Simulation summary

[r²SCAN] Ru2Co (No. 164), (0001) surface plane, 12.6-Å-thick slab: density of electronic states g(E) within roughly 0.2 eV on either side of the Fermi level = 1.199 states/eV per atom, spin polarization around the Fermi energy = -7.93 %, largest on-site spin moment = 2.054 μ_B
[r²SCAN] Ta2WMo6, (100)-oriented film, thickness ≈ 12 Å, indices referred to the ordered cell, Ti substituted for the outermost Mo: density of electronic states g(E) within roughly 0.2 eV on either side of the Fermi level = 0.704 states/eV per atom
[DFT-LDA] Ba3Pd3Cu, (001)-oriented film, thickness ≈ 15 Å, indices referred to the ordered cell, Pt substituted for the outermost Pd: density of electronic states g(E) within roughly 0.2 eV on either side of the Fermi level = 0.317 states/eV per atom
[GGA-PBEsol] MgZrPtPd (No. 216), (110) surface plane, 6.9-Å-thick slab (remark: doubtful): density of electronic states g(E) within roughly 0.2 eV on either side of the Fermi level = 0.683 states/eV per atom
[WC] Ni3Cu (No. 166), (11-20) surface plane, 7.4-Å-thick slab: density of electronic states g(E) within roughly 0.2 eV on either side of the Fermi level = 1.455 states/eV per atom, spin polarization around the Fermi energy = -79.19 %, largest on-site spin moment = 0.780 μ_B
[DFT-LDA] CrTaC2 (No. 123), (110) surface plane, 4.3-Å-thick slab: density of electronic states g(E) within roughly 0.2 eV on either side of the Fermi level = 0.704 states/eV per atom
[HSEsol] Ti2Ni (I4/mcm), (100) surface, 11.9 Å film: density of electronic states g(E) within roughly 0.2 eV on either side of the Fermi level = 1.001 states/eV per atom
[HSE] BaIrGa2 (R-3m), (11-20) surface, 4.3 Å film: density of electronic states g(E) within roughly 0.2 eV on either side of the Fermi level = 0.564 states/eV per atom
[r2SCAN+SOC] Ba3Zn4Ge2 (No. 12), (010) surface plane, 4.4-Å-thick slab: density of electronic states g(E) within roughly 0.2 eV on either side of the Fermi level = 0.397 states/eV per atom
[GGA-PBEsol] Ba7Sr4Ca, (10-10)-oriented film, thickness ≈ 12 Å, indices referred to the ordered cell, Eu substituted for the outermost Ba: density of electronic states g(E) within roughly 0.2 eV on either side of the Fermi level = 1.607 states/eV per atom, spin polarization around the Fermi energy = 13.89 %, largest on-site spin moment = 7.313 μ_B
[N12] Ir3Se2Te4 (C2/m), (110) surface, 7.7 Å film: density of electronic states g(E) within roughly 0.2 eV on either side of the Fermi level = 0.584 states/eV per atom
[HSE] Mg5Bi, (10-10)-oriented film, ~8 Å thick ({11-20} of the parent hexagonal lattice): density of electronic states g(E) within roughly 0.2 eV on either side of the Fermi level = 0.352 states/eV per atom
[GGA-PBEsol] Mg2B (P-3m1), (11-20) surface, 9.4 Å film: density of electronic states g(E) within roughly 0.2 eV on either side of the Fermi level = 0.411 states/eV per atom
[HSE] MgY3Ir3Zn2 (No. 38), (010) surface plane, 6.1-Å-thick slab: density of electronic states g(E) within roughly 0.2 eV on either side of the Fermi level = 0.441 states/eV per atom
[r2SCAN+D3(BJ)] MgTiZn2 (No. 225), (110) surface plane, 4.5-Å-thick slab: density of electronic states g(E) within roughly 0.2 eV on either side of the Fermi level = 0.959 states/eV per atom
[r²SCAN] Y4RuCu3, (110)-oriented film, approximately 7 Å thick, with Ni on the outermost Cu sites: density of electronic states g(E) within roughly 0.2 eV on either side of the Fermi level = 0.829 states/eV per atom
[DFT-LDA] Ti5WRu6 (Immm), (001) surface, 6.5 Å film (remark: doubtful): density of electronic states g(E) within roughly 0.2 eV on either side of the Fermi level = 0.794 states/eV per atom
[GGA-PBEsol] MoCo8 (I4/mmm): density of electronic states g(E) within roughly 0.2 eV on either side of the Fermi level = 1.255 states/eV per atom, spin polarization around the Fermi energy = -52.68 %, G_VRH = 122.3 GPa, polycrystalline Young's modulus (Hill) = 315.5 GPa, C11 = 443.7 GPa, C12 = 95.43 GPa
[r²SCAN] TaWC2, (11-20) film, about 7 Å thick, with Ti for the outermost Ta: density of electronic states g(E) within roughly 0.2 eV on either side of the Fermi level = 0.344 states/eV per atom, spin polarization around the Fermi energy = 14.30 %, largest on-site spin moment = 0.175 μ_B
[GGA-PBEsol] Ni2H (No. 164), (10-11) surface plane, 9.6-Å-thick slab: density of electronic states g(E) within roughly 0.2 eV on either side of the Fermi level = 1.366 states/eV per atom, spin polarization around the Fermi energy = -61.11 %, largest on-site spin moment = 0.432 μ_B
[HSEsol] HfPd2Au6, (100)-oriented film, thickness ≈ 12 Å, indices referred to the ordered cell, Cu substituted for the outermost Au: density of electronic states g(E) within roughly 0.2 eV on either side of the Fermi level = 0.319 states/eV per atom
[r²SCAN] LiYbCu2P2 (P-3m1), (10-10) surface, 10.2 Å film (remark: doubtful): density of electronic states g(E) within roughly 0.2 eV on either side of the Fermi level = 0.957 states/eV per atom
[r2SCAN+SOC] CoCrP2 (No. 11): density of electronic states g(E) within roughly 0.2 eV on either side of the Fermi level = 0.599 states/eV per atom
[GGA-PBEsol] Nb2WMo (No. 123), (110) surface plane, 6.8-Å-thick slab: density of electronic states g(E) within roughly 0.2 eV on either side of the Fermi level = 1.093 states/eV per atom
[r²SCAN] Ta2Ti3C5 (No. 71), (010) surface plane, 8.7-Å-thick slab: density of electronic states g(E) within roughly 0.2 eV on either side of the Fermi level = 0.220 states/eV per atom
[r2SCAN+rVV10] VMo6 (No. 166): density of electronic states g(E) within roughly 0.2 eV on either side of the Fermi level = 0.494 states/eV per atom
[r2SCAN+D4] BaAg5Ga2 (Immm), (010) surface, 7.5 Å film (remark: doubtful): density of electronic states g(E) within roughly 0.2 eV on either side of the Fermi level = 0.458 states/eV per atom
[HSE] YAg8 (No. 139), (101) surface plane, 7.6-Å-thick slab (remark: doubtful): density of electronic states g(E) within roughly 0.2 eV on either side of the Fermi level = 0.413 states/eV per atom
[optB88-vdW] BaPd2Ge (R-3m): density of electronic states g(E) within roughly 0.2 eV on either side of the Fermi level = 0.603 states/eV per atom, average Fermi velocity = 5.590 10⁵ m/s
[MVS] MgPt4Pd4 (No. 139), (110) surface plane, 11.8-Å-thick slab: density of electronic states g(E) within roughly 0.2 eV on either side of the Fermi level = 1.164 states/eV per atom
[HISS] TiMoC (R3m), (11-20) surface, 4.5 Å film: density of electronic states g(E) within roughly 0.2 eV on either side of the Fermi level = 0.601 states/eV per atom
[DFT-LDA] CdI2-type titanium ditelluride, two-dimensional crystal, 2 ML: density of electronic states g(E) within roughly 0.2 eV on either side of the Fermi level = 0.489 states/eV per atom